Calculated properties

formula  symmetry  system  theory  remark  result
BaSrZr$_2$O$_6$  #123  pressurized to 3 GPa  rSCAN  -  volume per atom 14.3 Å3/atom
Zn$_2$SSe  #115  -  r²SCAN  -  E$_{form}$ -0.91 eV/atom
BaSrHf2O6  P4/mmm  -  LDA  -  E$_{form}$ -3.95 eV/atom
tungsten trisulfide  #221  +2.4% biaxial strain in (111), no Poisson relaxation  GFN1-xTB (tight binding)  -  wavenumber of the lowest-lying optical phonon at the Brillouin zone centre (negative if imaginary) -72.47 cm⁻¹
TiZr2O6  Immm  at 3 GPa  GGA-PBE  -  volume per atom 10.5 Å3/atom
NiBi$_2$PbO$_6$  #146  -  GGA-PBEsol  doubtful  average electron effective mass 1.46 m_e
BaSrNb$_2$O$_6$  #123  pressurized to 20 GPa  r²SCAN  -  density of states within about 0.2 eV of the Fermi energy 0.227 states/eV per atom
LuPrSn$_6$  #123  +1.6% biaxial strain in (001), no Poisson relaxation  SevenNet-0 (machine-learned potential)  -  strain energy per atom 4.580 meV per atom; average of the two in-plane principal stresses (tension taken as positive) 1.637 GPa